DFT results

Crystal & Symmetry & Case & Method & Remark & Result \\
\hline
CH₂CHC adspecies on the Si termination of Mo₃Si(110) & - & - & rev-vdW-DF2 & - & net Bader charge on the adsorbate -1.84 e; work function change on adsorption (one adsorbate per 1.35 nm²) -0.20 eV; highest harmonic wavenumber of the adsorbate 3003 cm-1 \\
exit-channel complex of the gas-phase Al(C₂H₅)₃ + SiH₂Cl₂ → Al(C₂H₅)₂Cl + SiH₂ClCH₂CH₃ ligand exchange & - & singlet & ωB97X-D3(BJ) & - & Si-C distance (bond that the reaction forms) 1.85 Å; Si-C Mayer bond order (bond that the reaction forms) 1.11 \\
gas-phase dissociation FeCpEt(CO) → FeCp(CO) + C2H5 & - & - & PBE0-D3(BJ)//ωB97X-D3(BJ) & not checked against measurements; the double hybrid and the other functionals disagree; a ground state's spin is unsure & bond dissociation energy at 0 K 1.44 eV \\
ZnTe & F4̄3m, cubic & (110) antiphase boundary, after sliding sideways from the ideal structure, with 2×10²⁰ free holes per cm³ & r2SCAN & not checked against measurements & fault energy 1138 mJ/m² \\
HfZrO4 & Cmmm & Ti on Zr's site & HSE06 & less sure for a partly filled d or f shell; the host's gap may be too narrow; this method missed its lab check & transition level above valence band (0/-1) 3.58 eV; transition level below conduction band (0/-1) 1.74 eV \\
initially unpassivated cubic TaN(100) with fluorine adsorbed to an areal density of 7.8 atoms/nm² & - & 0.77 nm² cell & rev-vdW-DF2//r2SCAN+rVV10 & r2SCAN+rVV10's magnetism here may be an artefact; the starting surface has a lower form & work function 6.45 eV; change in work function from the unmodified surface 2.94 eV \\
a-HfO₂ slab with 6.7 surface OH per nm² & - & inhibitor layer of diethyl sulfide (bound by Et2S → Et2S*), 1.19 nm² cell & r2SCAN+rVV10 & this method missed its lab check on layers' densities and losses; one patch of a glass that a learned potential made; this layer may not form & reaction energy per added molecule (from 0 to 0.8 per nm²) -1.21 eV; reaction energy per added molecule (from 0.8 to 1.7 per nm²) -0.69 eV; reaction energy per added molecule (from 1.7 to 2.5 per nm²) -0.81 eV \\
bare Cu(111) & - & reaction OctPO3H2 → C8H18O3P* + H* (by C-H scission; OctPO3H2 = octylphosphonic acid), 1.48 nm² cell & optB88-vdW//r2SCAN+rVV10 & not checked against measurements & reaction energy (from the separated reactants to the adsorbed products) -0.48 eV \\
HCl/hydroxylated In₂O₃(111) (bixbyite, 4.5 HCl per nm² adsorbed on a surface with 3.4 bridging OH per nm²) & - & 1.78 nm² cell & r2SCAN+rVV10 & a rebuilt layer, which a real surface needn't reach & mean Bader charge before the modification (surface O bonded to 1 H of the added atoms) -1.26 e; mean Bader charge after the modification (surface O bonded to 1 H of the added atoms) -1.25 e; mean length of the intact back bonds to In before the modification (surface O bonded to 1 H of the added atoms) 2.172 Å; mean length of the intact back bonds to In after the modification (surface O bonded to 1 H of the added atoms) 2.244 Å \\
amorphous-phase SiO₂, θ(F) = 4.1 nm⁻² & - & ligand transfer F* + AlCl(CH3)2 → CH3* + AlFCl(CH3), which hands CH3 to a top Si atom (originally bonded to 3 O and 1 F), 1.45 nm² cell & RPBE//r2SCAN+rVV10 & not checked against measurements; one patch of a glass that a learned potential made & adsorption energy before reaction (negative if bound) 0.14 eV; reaction energy (from the separated reactants to the separated products) -0.55 eV; reaction energy (from the separated reactants to the adsorbed products, before desorption) -0.32 eV; desorption energy of the gaseous product -0.23 eV \\
β-Ga₂O₃ & - & C atom occupying an O lattice site (C(O)), threefold (two tetrahedral Ga neighbors) O site, charge +4, C relaxed off the site, like an interstitial beside a vacancy, no free-carrier scattering, 1e20 defects/cm³, averaged over directions & r2SCAN + T-matrix and Boltzmann transport & this method missed its lab check on dopants that give free carriers; the defect's scattering is probably a little low; rough, as a distortion around the defect is nearly unstable & lattice thermal conductivity at 300 K (with only the defect's force-constant change) 9.56 W/(m K) \\
Si–Ge bond cleavage in SiH(OH)₂-GeH₃ (a cluster model of SiGe) by HF₂⁻ in aqueous solution & - & 3 further explicit waters, etchant at 1 mol/L, associative path & ωB97M-V/C-PCM//B3LYP-D4 & this method missed its lab check & Gibbs energy of the reactant complex relative to the separated reactants (25 °C) 11.2 kJ/mol; Gibbs energy of the first transition state relative to the separated reactants (Si-F forms, 25 °C) 52.2 kJ/mol; Gibbs energy of the first intermediate relative to the separated reactants (adduct, 25 °C) 21.1 kJ/mol; Gibbs energy of the second transition state relative to the separated reactants (Si-Ge breaks, 25 °C) 27.9 kJ/mol; Gibbs energy of the second intermediate relative to the separated reactants (with the bond broken and a new group on the center, 25 °C) 4.9 kJ/mol; Gibbs energy of the third transition state relative to the separated reactants (3 H transfers, 25 °C) 16.3 kJ/mol \\
amorphous Si₃N₄ with surface densities of 4.3 NH₂ and 4.3 NH per nm² & - & reaction N-H* + MoCl5 → N-MoCl4* + HCl at a full inhibitor layer of dichlorodimethylsilane (bound by SiMe2Cl2 + H* → SiC2H6Cl* + HCl; 2.6 per nm²), 1.16 nm² cell & rev-vdW-DF2//r2SCAN+rVV10 & not checked against measurements; from a constrained structure, not a true saddle; its edge-sharing tetrahedra may be unusually reactive; one patch of a glass that a learned potential made; the slab has a lower form & transition-state energy (relative to the separated reactants) 0.44 eV; shift of the transition-state energy by the inhibitor (inhibited less uninhibited surface, each at its best site) 1.28 eV \\
gas-phase dissociative electron attachment e⁻ + InMe(PH3) → In(PH3)⁻ + CH3 & - & - & r2SCAN-D4//ωB97X-D3(BJ) & not checked against measurements & thermochemical threshold energy at 0 K 1.48 eV \\
Si0.5Ge0.5(100)-(2×1), with one H on each dimer atom & - & etch step (*Si)2Ge(OH)2 + H2O(g) + H2O(g) → (*Si)Ge(OH)3 + *SiH + H2O(g) (H2O breaking the Ge-Si back bond, with a second H2O as the proton's relay; once the site has reacted with 1 H2O), at the Ge that starts bonded to O at 1.79, O at 1.81, Si at 2.40 and Si at 2.41 Å, whose 2.40 Å bond breaks, 1.22 nm² cell & HSE06-D3(BJ)//r2SCAN+rVV10 & its k-points omit Γ, so the gap may be too wide; one random arrangement of the alloy & lowest unoccupied level of the slab (after the step, with any gaseous product gone, relative to vacuum) -3.03 eV \\
the reaction CH3OH* → CH3O* + H* on Ir(111) & - & - & r2SCAN+rVV10//rev-vdW-DF2 & the same calculation in rev-vdW-DF2 missed its lab check & activation barrier from the adsorbed reactant 0.77 eV; energy of the transition state relative to the gas-phase reactant -0.13 eV \\